According to transition-state theory on r2SCAN+rVV10, the reaction Si-O + NH3 → Si-NH2 + H-O of one molecule with one Si-O bond in amorphous Al2SiO5 (at one 1.6 Å bond picked for a low product, with the attacked Si bonded to 4 O, and the leaving O to 1 Si and 1 Al at an angle of 156° to the bond) (remark: not checked against measurements; a learned potential made the glass; other bonds change too; may be several orders of magnitude too high; the search is unsure in glasses with a metal; the highest of 3 saddles; includes the molecule's move from another atom, where it may react more easily; rough, as the saddle's unstable mode wasn't resolved; a higher saddle may lie on the way; no tunnelling or back reaction) has a log10 of the rate constant in s⁻¹ (once the molecule is beside the bond, 25 °C) of -26.5.
According to PBEsol, tetragonal (P42/nmc) ZrO2 with uncompensated vacancies on 4.69% of the O sites (stress-free, Zr32O61 cell) (remark: not checked against measurements) has a mean optical permittivity of 6.57.
At the detailed balance with unit sticking on rev-vdW-DF2 level, SiH2F2* on Co/Si-terminated CoSi(100) (remark: this method missed its lab check on binding energies; some starts fell apart, so it may be short-lived) shows a log10 of the desorption rate constant in s⁻¹ (200 °C) of 3.8, a log10 of the desorption rate constant in s⁻¹ (300 °C) of 6.0 and a log10 of the desorption rate constant in s⁻¹ (400 °C) of 7.4.
According to HSE06 on r2SCAN geometries, an O atom (bonded to 3 Ga; 3.03 Å from the defect) at an O vacancy (charge 0; the missing O was bonded to 1 In and 2 Ga; nearest metals Ga at 1.6 Å, Ga at 1.7 Å, In at 2.2 Å, In at 3.3 Å and Ga at 3.5 Å) in amorphous indium gallium oxide with an atomic In:Ga ratio of 1:2 (remark: such values missed their lab check; a learned potential made the glass) has a quadrupole coupling C_Q of ¹⁷O of 6.12 MHz.
According to r2SCAN, an O atom (bonded to 3 Ga; 3.70 Å from the defect) at an O vacancy (charge +2; the missing O was bonded to 3 Ga; nearest metals Ga at 2.0 Å, Ga at 2.1 Å, Ga at 2.2 Å, Ga at 2.9 Å and Ga at 3.5 Å) in a-InGaZnO (In:Ga:Zn = 1:4:1) (remark: such values missed their lab check; a learned potential made the glass; includes a lasting rearrangement of the glass) has a quadrupole coupling C_Q of ¹⁷O of 3.41 MHz and a field-gradient asymmetry η of 0.25.
At the scalar-relativistic CCSD(T) level, an isolated pair of neutral Nb and Sb atoms (lowest electronic state found, relative to the separate atoms) (remark: not checked against measurements; less sure, as one determinant describes the pair poorly) shows an interaction energy (1.4 Å apart) of 50.11 eV.
At the HISS level, H_i near the a-Al2O3/a-InGaZnO4 interface (d = 0.1 Å from interface 2 into a-Al2O3, bonding: 1 O (q = +1), 1 Ga (q = -1), E_F = VBM of a-InGaZnO4, reference: molecular H2) (remark: one site in one model; its depth differs with its charge; not checked against measurements) shows a formation energy (charge +1) of -4.10 eV.
At the PBEsol level, Ir (fcc) sigma-9 (114)[1-10] symmetric tilt boundary containing Cl (solute coverage of one atom per 1.25 nm²) (remark: only its sign in r2SCAN was checked against measurements; the parted cell's thin grains changed as it relaxed) shows a Rice-Wang change in the work of separation per solute atom (negative if embrittling) (solute at its most stable site on either fracture surface) of -4.47 eV.
At the r2SCAN level, monoclinic (P21/c) HfO2 with La on 6.25% and Y on 6.25% of cation sites and compensating vacancies on 3.12% of O sites (zero pressure, one Hf28La2Y2O62 SQS) (remark: not checked against measurements) shows a shortest edge of the pseudocubic cell of 5.156 Å, a middle edge of the pseudocubic cell of 5.227 Å and a longest edge of the pseudocubic cell of 5.322 Å.
According to transition-state theory on HSE06-D3(BJ)//r2SCAN+rVV10, the reaction N-H* + Hf(NMe2)4 → N-Hf(NMe2)3* + HNMe2 (Hf(NMe2)4 = tetrakis(dimethylamido)hafnium) at a full inhibitor layer of hexafluoroacetylacetone (enol) (bound by Hhfac + NH2* → C5HO2F6* + NH3; 1.7 per nm²), less one molecule per cell, on amorphous Si3N4 surface with 4.3 NH2 nm⁻² and 4.3 NH nm⁻² (at a gas pressure of 10 Pa, in a 1.16 nm² simulation cell) (remark: not checked against measurements; its edge-sharing tetrahedra may be unusually reactive; one patch of a glass that a learned potential made; the slab has a lower form; with estimated vibrations) has a log10 of the net rate per site in s⁻¹, ignoring competing reactions (150 °C) of 1.8, a log10 of the net rate per site in s⁻¹, ignoring competing reactions (250 °C) of 0.6 and a log10 of the net rate per site in s⁻¹, ignoring competing reactions (350 °C) of -0.2.
According to B2GP-PLYP-D3(BJ)//ωB97X-D3(BJ), the gas-phase ion-pair formation e⁻ + MoO(OMe) → Mo(OMe)⁺ + O⁻ + e⁻ (remark: not checked against measurements) has a thermochemical threshold energy at 0 K of 12.61 eV.
According to PBEsol ΔSCF on r2SCAN+rVV10 geometries, a surface O atom (bonded to 3 Hf, and to Hf of the adsorbate; 1.1 Å below the adsorbate-free surface's top heavy atom) beside the adsorbed product of the step O-HfI3* + H2O → O-HfI2(OH)* + HI (earlier: HfI4 binds at O-H and loses I as HI) on hydroxylated (-111) face of monoclinic-phase HfO2 bearing 2.3 terminal and 2.3 bridging OH groups per square nanometer (at a coverage of 0.76/nm²) (remark: its lab check passed, but had no case like this; the product may have lower forms) has a core-level O 1s binding energy (from the vacuum level of the adsorbate-free surface, calibrated to one measured line) of 535.64 eV and a core-level O 1s binding-energy shift (relative to the substrate's own line) of 0.29 eV.